Calculated properties

- La-Co-Bi compound La₄CoBi₂ (space group I4/mmm, tetragonal): r2SCAN+rVV10 net spin moment 0.00 Bohr magnetons per atom
- Na-Sn compound Na₈Sn (space group I4/mmm, tetragonal): r²SCAN net spin moment 0.00 Bohr magnetons per atom
- Sc-In compound Sc₅In₃ (space group P6₃/mcm, hexagonal): r²SCAN net spin moment 0.00 Bohr magnetons per atom
- LiCaNi2Ge2 (space group Pmn21): r²SCAN net spin moment 0.00 Bohr magnetons per atom
- NbSiAs (space group P4/nmm): r²SCAN net spin moment 0.00 Bohr magnetons per atom
- Ag₂GeS₂Te (space group Cmc2₁, orthorhombic): r2SCAN+rVV10 net spin moment 0.00 Bohr magnetons per atom
- γ-lithium iron(III) oxide (space group I4₁/amd, tetragonal): r²SCAN net spin moment 0.00 Bohr magnetons per atom
- Ba-Cu-Ga compound BaCuGa (space group P2₁3, cubic): r²SCAN net spin moment 0.00 Bohr magnetons per atom
- calcium magnesium zinc arsenide CaMgZnAs₂ (space group P3m1, trigonal): r2SCAN+rVV10 net spin moment 0.00 Bohr magnetons per atom
- CaFe2O4 (space group Cmcm): r²SCAN net spin moment 0.00 Bohr magnetons per atom
- titanium chromium silicide TiCrSi₄ (space group P2, monoclinic): r²SCAN net spin moment 0.00 Bohr magnetons per atom
- strontium bismuth telluride SrBi₂Te₄ (space group R-3m, rhombohedral): r²SCAN net spin moment 0.00 Bohr magnetons per atom
- W-Fe compound WFe (space group Pm-3m, cubic): r²SCAN net spin moment 0.97 Bohr magnetons per atom
- magnesium cadmium selenide MgCdSe₂ (space group P-4m2, tetragonal): r2SCANh net spin moment 0.00 Bohr magnetons per atom
- Mn-Fe compound Mn₇Fe (space group Fm-3m, cubic): r²SCAN net spin moment 1.37 Bohr magnetons per atom
- Ag₂GeMgS₄ (space group Pc, monoclinic): r²SCAN net spin moment 0.00 Bohr magnetons per atom
- Cu-In compound Cu₃In (space group P6₃/mmc, hexagonal): PBEsol net spin moment 0.00 Bohr magnetons per atom
- Al₂PSb (space group P-4m2, tetragonal): HSEsol net spin moment 0.00 Bohr magnetons per atom
- kesterite Ag2ZnGeS4 (space group I-4): r2SCANh net spin moment 0.00 Bohr magnetons per atom
- LaCuSi (space group P63/mmc): r²SCAN net spin moment 0.00 Bohr magnetons per atom
- Ca-Ir-Sn compound CaIrSn (space group Pnma, orthorhombic): r2SCAN+rVV10 net spin moment 0.00 Bohr magnetons per atom
- Ti-Tl compound Ti₅Tl (space group R32, rhombohedral): r²SCAN net spin moment 0.00 Bohr magnetons per atom
- La-Rh compound La₇Rh₅ (space group C2/m, monoclinic): r²SCAN net spin moment 0.00 Bohr magnetons per atom
- Y-Re-Al compound Y₂ReAl₃ (space group R-3m, rhombohedral): r²SCAN net spin moment 0.00 Bohr magnetons per atom